DFT results

Compound & Symmetry & Theory & Volume per atom [Å³ per atom] \\
\hline
Hf3UN4 & Pm-3m & HISS & 12 \\
LaScGa2 & Fm-3m & r²SCAN & 23 \\
K2In2IBr5 & P1 & PBEsol & 36 \\
TiNbMoAl & P4mm & PBEsol & 16 \\
ZrV6MnFe & Cm & SevenNet-l3i5 (machine-learned potential) & 14 \\
SrCaWO5 & P1 & mBEEF & 17 \\
BaCaMnCoO5 & I4/mmm & PET-OMat-S (machine-learned potential) & 13 \\
BaCa2Al & P2_1/m & r²SCAN & 40 \\
WCr2 & I4/mmm & PET-OMat-S (machine-learned potential) & 13 \\
KSn2Se4 & Cm & PET-MAD-S 1.6 (machine-learned potential) & 33 \\
LaZrCu & Cmcm & r²SCAN & 24 \\
Fe4Co & Fmmm & SevenNet-l3i5 (machine-learned potential) & 11 \\
Zr2GaN & R-3m & HSE06 & 16 \\
ordered InTe0.75S0.25 & Fmm2 & LDA & 28 \\
CoPdPt2Se6 & R-3 & PBEsol & 19 \\
Mg2La8In & C2/m & PBEsol & 32 \\